First-principles data

The reaction C6H6O3P* + H* → C6H6 + HO3P* at a full inhibitor layer of phenylphosphonic acid (bound by PhPO3H2 + OH* → PC6H5O3* + H* + H2O; 3.3 per nm²) on a-HfO₂ with a surface OH coverage of 6.7 per nm² (surface cell area 1.19 nm²) was studied in transition-state theory on r2SCAN+rVV10 (remark: this method missed its lab check on layers' densities and losses; one patch of a glass that a learned potential made; other bonds change too; the loss may only thin the layer), where its log₁₀ of the net reaction rate per surface site (s⁻¹) at 150 °C, side reactions ignored equals -16.8, its log₁₀ of the net reaction rate per surface site (s⁻¹) at 250 °C, side reactions ignored equals -11.1, its log₁₀ of the net reaction rate per surface site (s⁻¹) at 350 °C, side reactions ignored equals -7.2 and its log₁₀ of the net reaction rate per surface site (s⁻¹) at 450 °C, side reactions ignored equals -4.4.
The reaction [C4H9S]* + Mo(PhEt)2 → [C4H9S]Mo(PhEt)* + PhEt (Mo(PhEt)2 = bis(ethylbenzene)molybdenum) at a full inhibitor layer of butanethiol (bound by BuSH → C4H9S* + ½ H2; 6.1 per nm²) on W(110) (clean surface) (surface cell area 1.48 nm²) was studied in rev-vdW-DF2//r2SCAN+rVV10 (remark: not checked against measurements; from a constrained structure, not a true saddle; its electronic state is in doubt), where its activation barrier relative to the adsorbed state equals 10.08 eV.
Within rev-vdW-DF2//r2SCAN+rVV10, the reaction MoO2Cl2 → MoO2Cl* + Cl* at a full inhibitor layer of 1,2-ethanedithiol (bound by ethanedithiol → C2H5S2* + ½ H2; 3.4 per nm²), less one molecule per cell, on clean TiN (100) facet (surface cell area 1.78 nm²) (remark: not checked against measurements; other bonds change too; the reference layer relaxed to a lower form) is found to have a ΔE_rxn (separated reactants → adsorbed products) of -3.07 eV.
Within transition-state theory on optB88-vdW//r2SCAN+rVV10, the reaction [C4H12NSi]* + CoCp(CO)2 → [C4H12NSi]Co(C5H5)(CO)* + CO (CoCp(CO)2 = dicarbonyl(cyclopentadienyl)cobalt) at a full inhibitor layer of bis(dimethylamino)dimethylsilane (bound by SiMe2(NMe2)2 + H* → SiC4H12N* + C2H7N; 2.1 per nm²), less one molecule per cell, on a-SiO₂ with a surface OH coverage of 4.1 per nm² (1.45 nm² periodic slab, gas held at 10 Pa) (remark: not checked against measurements; one patch of a glass that a learned potential made; the reference layer relaxed to a lower form; the slab has a lower form; with estimated vibrations) is found to have a log₁₀ of the net reaction rate per surface site (s⁻¹) at 150 °C, side reactions ignored of -13.5, a log₁₀ of the net reaction rate per surface site (s⁻¹) at 250 °C, side reactions ignored of -11.0 and a log₁₀ of the net reaction rate per surface site (s⁻¹) at 350 °C, side reactions ignored of -9.3.
Within transition-state theory on optB88-vdW//r2SCAN+rVV10, bis(hexafluoroacetylacetonato)copper adsorbed on a full inhibitor layer of aniline (bound by aniline → C6H6N* + ½ H2; 1.9 per nm²), less one molecule per cell, on Ru(0001) (clean surface) (1.57 nm² periodic slab, gas held at 10 Pa) (remark: not checked against measurements; with estimated vibrations) is found to have a log10 θ_eq of the intact molecule at 250 °C, neglecting reactions of 0.0.